* W3Pt in Pm-3n: r2SCAN N(E) within ~0.2 eV of E_F 0.824 states/eV per atom
* copper(II) selenide (CuSe) in I4/m, no. 87: r2SCAN N(E) within ~0.2 eV of E_F 0.357 states/eV per atom